Calculated properties

Formula & Space group & Case & Theory & Remark & Result \\
\hline
α-quartz SiO2 & P3221 & substitutional zirconium on the silicon site adjacent to substitutional zirconium on the silicon site, net spin 0 μB at charge 0 and 1 μB at charge -1, in a metastable form at charge 0 & HISS & the same atoms are lower as another defect; the pair isn't bound at some charges; such values missed their lab check & vertical photoionization energy for electron emission from charge state -1 3.30 eV; Eem for hole capture at q = -1 (vertical, if radiative) 5.68 eV \\
all-amorphous Al2O3-on-SiO2 stack & - & O vacancy (charge -2; 5.2 Å into the amorphous Al2O3 from the interface; nearest its centre are Al at 1.6 Å, Al at 1.8 Å and Al at 2.2 Å) in a stack & PBEsol on HSE06 geometries & atoms' shifts narrowly missed their lab check; one small model of the interface & initial-state O 1s BE shift due to the defect for the atom with the lower of 2 distinct values 2.7 Å from its center -1.02 eV; defect-induced chemical shift of the oxygen 1s binding energy (initial state, one atom, higher-valued of 2 environments at 2.7 Å from the defect centre) -0.48 eV; defect-induced initial-state Al 2p core-level shift for one atom 2.7 Å from the defect center -1.29 eV; initial-state O 1s BE shift due to the defect for the atom with the lower of 2 distinct values 2.8 Å from its center -1.09 eV; defect-induced ΔEB(O 1s) (initial state, averaged over 2 atoms 2.8 Å from the defect center, higher of 2 distinct values there) -0.57 eV; defect-induced initial-state O 1s core-level shift for one atom 3.1 Å from the defect center -0.69 eV \\
In0.5Ga0.5P(001)(2×2)-H & - & those unreacted P-H bonds that were held in place (3 per cell) around the step PH3(g) + H* → PH2* + H2(g) (at a surface P atom; with one H on each dimer), 1.3 nm² cell & finite-field PBEsol & not checked against measurements; each bond is taken as a local mode & integrated molar absorption coefficient summed over their IR stretching bands (before the step, field normal to the surface) 6 km/mol \\
beta-Ga2O3 & C2/m & N on O's site next to a vacancy of O, on the O site with 4 Ga neighbours at a mean 2.01 Å and the O site with 3 Ga neighbours at a mean 1.87 Å, net spin 0 μB at charge +3 and 1 μB at charge +2 & HISS & a lower electronic state was found; the pair isn't bound at some charges; the host also self-traps holes; from an extrapolated curve; such barriers missed their lab check, and real ones can be far lower & nonradiative hole capture barrier in the Marcus approximation, charge state +2 before capture 0.31 eV \\
c-BN & - & substitutional beryllium on the boron site adjacent to substitutional silicon on the boron site, charge 0, Cs symmetry, atom: the defect's Be, with 4 N as neighbours & r²SCAN & - & Einstein frequency along the stiffest axis (all other atoms fixed) 881 cm-1; ν̃_E (intermediate-stiffness axis, all other atoms fixed) 831 cm-1; Einstein wavenumber along the softest principal axis (all other atoms fixed) 810 cm-1 \\
AlAs & F-43m & in tension along [221], other stresses relaxed & r²SCAN & - & true tensile stress at 15% strain 13.9 GPa; true tensile stress at 17.5% strain 14.8 GPa; true tensile stress at 20% strain 15.2 GPa; true tensile stress at 22.5% strain 14.7 GPa \\
the reaction Ir(hfac)(CO)2* → Ir(CF3C(O)CC(CF3)O)(CO)2* + H* on Ir(111) precovered with 7.4 Si per nm² & - & 1.61 nm² cell, hfac: hexafluoroacetylacetonate & rev-vdW-DF2 & this method missed its lab check on clean surfaces' barriers; the surface itself rearranges & forward barrier Ea,fwd, referenced to the adsorbed reactant 1.97 eV; energy of the activated complex relative to the reactant in the gas phase -1.44 eV; transition-state energy relative to that on the clean surface, both referenced to the gas phase 0.35 eV \\
bare In0.5Ga0.5As(110) surface & - & Cl atom (bonded to In of the surface) of reacted HCl (split into Cl (on In) and H (on As)), coverage 0.69 per nm² & PBEsol ΔSCF on r²SCAN+rVV10 geometries & not checked against measurements; the alloy is an ordered stand-in; other products may be lower & Cl 2p3/2 BE shift (reference: Cl attached to H in HCl vapor) -5.00 eV \\
reaction Rh(cod)(Cp)* → Rh(cyclo[CCH2CH2CHCHCH2CH2CH])(Cp)* + H* on Rh(211) precovered with 7.9 O per nm² & - & 1.78 nm² cell, cod: 1,5-cyclooctadiene & harmonic transition-state theory on optB88-vdW//rev-vdW-DF2 & the same calculation in rev-vdW-DF2 missed its lab check on clean surfaces' barriers; the surface itself rearranges; the layer rearranges into a higher form than its reference, and a lower one may exist; an adsorbate's ring lies on the surface, and has nearly left its metal; the barrier may be too high, as the path starts above the reactants' lowest state; may be too fast, as any rise to the separated fragments isn't counted & log10 of the rate constant of the forward reaction in s⁻¹ at 200 °C 4.8; log10 of the rate constant of the forward reaction in s⁻¹ at 300 °C 6.3; log10 of the rate constant of the forward reaction in s⁻¹ at 400 °C 7.4 \\
Si–Si bond cleavage by water in the Si cluster model SiH(SiH3)2-SiH3 in the aqueous phase & - & no further explicit waters, etchant at 1 mol/L, direct path with no adduct & DLPNO-CCSD(T)/CBS//B3LYP-D4 plus ωB97M-V/SMD solvation & this method missed its lab check & Δ‡G at 25 °C (greatest increase from the reactants or any preceding local minimum) 194.2 kJ/mol; log10(k_Eyring/s⁻¹) per bond at 25 °C in pure water -21.2 \\
zinc-blende GaAs & F-43m & substitutional beryllium on the gallium site adjacent to a gallium vacancy, net spin 2 μB at charge -2 and 1 μB at charge -3 & r²SCAN & the pair isn't bound at some charges; such barriers missed their lab check, and real ones can be far lower & classical barrier for electron capture at charge state -2 (configuration-coordinate diagram) 0.18 eV; electron capture barrier from Marcus theory (initial charge state -2) 0.31 eV; nonradiative hole capture barrier in the Marcus approximation, charge state -3 before capture 0.51 eV \\
monoclinic HfO2 & P21/c & substitutional carbon on the oxygen site adjacent to substitutional niobium on the hafnium site, charge +2, spin 1/2, on the O site with 3 Hf at a mean 2.08 Å, about C1 symmetry, nucleus: C with 1 O at 1.40 Å, 1 Nb at 2.02 Å and 1 Hf at 2.30 Å, part of the defect and with the most spin & HSE06 & - & principal ¹³C hyperfine coupling constant of smallest magnitude 17.9 MHz; principal ¹³C hyperfine coupling constant of intermediate magnitude 28.3 MHz; ¹³C hyperfine principal value Azz (largest in magnitude) 197 MHz; core polarisation term of the ¹³C isotropic HFCC -68.2 MHz \\
amorphous indium gallium zinc oxide with an atomic ratio of In:Ga:Zn = 1:3:6 & - & Zn atom (bonded to 4 O; 2.02 Å from the defect) at an O vacancy holding one H (charge +1; as H on metal; the missing O was bonded to 1 Ga and 3 Zn; nearest metals Ga at 1.7 Å, Zn at 2.0 Å, Zn at 2.1 Å, Zn at 2.6 Å and Zn at 3.4 Å) & HSE06 on r²SCAN geometries & such values missed their lab check; a learned potential made the glass & ⁶⁷Zn quadrupolar coupling constant C_Q 33.7 MHz \\
Ge dangling bond (backed by two Si and one Ge) with N in place of the Ge near the interface of SiO2 on relaxed Si0.5Ge0.5(001) & - & 0.9 Å into the Si0.5Ge0.5 from interface 1 & HSE06 & one site in one model; shallow levels aren't counted & lowest-energy charge state over the entire Si0.5Ge0.5 bandgap 0.00 e \\
HfZrO4 & Pc & substitutional aluminum on the hafnium site adjacent to substitutional tungsten on the hafnium site, polar orthorhombic phase, Hf and Zr in alternate (001) planes, charge -1, spin 1, about C1 symmetry, nucleus: Zr with 7 O at 2.09 to 2.29 Å, 3.38 Å from the atom with the most spin & DD-PBE0 on HSE06 geometries & - & net unpaired spin inside the atomic Voronoi polyhedron 0.008 electrons \\
C2H5(ads) → CH3(ads) + CH2(ads) on Mo/Si-terminated t-MoSi2(110) & - & - & rev-vdW-DF2 & - & carbon–carbon distance in the transition structure (bond being broken) 2.06 angstrom; magnitude of the imaginary vibrational wavenumber at the saddle point, slab kept rigid 630 cm-1; net Bader charge of the adsorbate at the transition state -0.86 e; ZPE correction to Ea,fwd -0.08 eV \\
IrSi & Pnma & vacancy-mediated migration of nickel, on Ir's site, paired with a vacancy of Ir, axes b < a < c & RPBE on r²SCAN geometries & not checked against measurements & solute–vacancy binding energy (positive = attractive) 0.01 eV \\
N absorbed interstitially beneath the Si-terminated (021) surface of C49 TiSi2 & - & axes a < c < b, 1.2 N atoms/nm², most stable site up to 2.37 Å deep & r²SCAN+rVV10 on rescaled rev-vdW-DF2 geometries & the same calculation in rev-vdW-DF2 missed its lab check on pure metals; the real surface would probably be partly covered by its own adatoms & energy of absorption per N atom from NH3 gas with release of 3/2 H2 gas (negative if exothermic) 1.28 eV; relative energy vs. surface N 1.66 eV \\
pristine W(110) & - & surface W atom (bonded to H and 10 W, and to Si of the adsorbate; level with the adsorbate-free surface's top heavy atom; one of 2 alike) beside reacted SiH3Cl (split into SiH3 (on W) and Cl (on W)), coverage 0.88 per nm² & PBEsol ΔSCF on r²SCAN+rVV10 geometries & its lab check passed, but had no case like this; other products may be lower & W 4f7/2 core-level binding energy (CLBE, Fermi-level reference, aligned to one measured peak) 31.07 eV; W 4f7/2 CLS relative to the substrate component -0.32 eV \\
amorphous InZnO_x (In/Zn = 5/1) & - & O atom (neighbours In at 2.05 Å (which has 5 O), In at 2.06 Å (5 O), In at 2.14 Å (5 O)), defect-free, quenched sample 2, 1 eV broadening, energy scale calibrated to ZnO's measured peak & LAK with a full core hole on r²SCAN geometries & not checked against measurements; a learned potential made the glass & oxygen K-edge photoabsorption cross section at peak 1 of 4 0.89 Mb; O K-edge XAS intensity at the top of peak 2 of 4 (as a cross section) 0.65 Mb; maximum cross-section of the 3rd of 4 peaks in the O K-edge absorption spectrum 0.52 Mb; σ_abs at the 4th of 4 O K-edge maxima 0.37 Mb \\
InGaZnO4 & P2/m & substitutional nitrogen on the oxygen site adjacent to a zinc-on-gallium antisite defect, with its cations ordered, on the O site with 2 Ga + 2 Zn neighbours at a mean 1.99 Å, net spin 2 μB at charge +2 and 1 μB at charge +1, in a metastable form at charge +1 & DD-r²SCAN & one charge is never the lowest (negative U); such values missed their lab check & 0 K emission peak width (FWHM) for capture of a VBM hole by the +1 charge state 0.51 eV \\
diamond-cubic Ge & Fd-3m & S on Ge's site, charge +2, no free-carrier scattering & r²SCAN + T-matrix and Boltzmann transport & this method missed its lab check on dopants that give free carriers & threshold defect concentration (10% decrease in lattice thermal conductivity κ_lat, 300 K) 3e+19 cm⁻³; threshold defect concentration (50% decrease in lattice thermal conductivity κ_lat, 300 K) 4.3e+20 cm⁻³ \\
one Cs adatom on free-standing monolayer 1H-MoS2 with a pore made by emptying the three S columns around one ring & - & - & rev-vdW-DF2 on r²SCAN+rVV10 geometries & not checked against measurements & barrier to cross the sheet from its landing position 6.13 eV \\
hcp Ru (20-21)[1-210] symmetrical tilt grain boundary containing S & - & substituting for Ru, 4.18 solute atoms per nm² & LAK + Landauer transport & the same calculation in r2SCAN missed its lab check on pure metals' clean boundaries; may not be converged & additional specific resistance due to the solute 0.237 fΩ m²; RA 0.704 fΩ m²; electron reflection coefficient R (mean) 51.4 %; ballistic Landauer conductance per unit area 0.7305 ×10¹⁵ S/m² \\